HSE06 run on SrLaPt₂Ga₂ in P3̄m1 finished: bulk modulus = 72 GPa
PET-OMAD-S (machine-learned potential) run on CoB in Cmcm finished: bulk modulus = 308 GPa
PET-OMAD-S (machine-learned potential) run on CdP₂ in I4₁22 finished: bulk modulus = 51 GPa
PBEsol run on ScZnAlO₄ in R3m finished: bulk modulus = 187 GPa
PBEsol run on ordered AgGa₀.₅Al₀.₅Se₂ in I4̄2m finished: bulk modulus = 61 GPa
SevenNet-l3i5 (machine-learned potential) run on SrAlSi₂ in P3̄m1 finished: bulk modulus = 60 GPa
SevenNet-0+D3(BJ) (machine-learned potential) run on ordered In₀.₅Ga₀.₅S₀.₇₅Se₀.₂₅ in R3m finished: bulk modulus = 34 GPa
SevenNet-l3i5 (machine-learned potential) run on ordered CdAlSi₀.₅Ge₀.₅N₃ in P1 finished: bulk modulus = 168 GPa
MACE-MPA-0 (machine-learned potential) run on ordered RuNiGe₀.₅Si₀.₅ in P4mm finished: bulk modulus = 184 GPa
PBEsol run on Cd₂La₂CuAgP₄ in Cm finished: bulk modulus = 79 GPa
MACE-MPA-0+D3(BJ) (machine-learned potential) run on ordered In₀.₅Ga₀.₅S₀.₅Se₀.₅ in R3m finished: bulk modulus = 37 GPa
PBEsol run on Mn2FeCoHfZrSi4 in P2 finished: bulk modulus = 189 GPa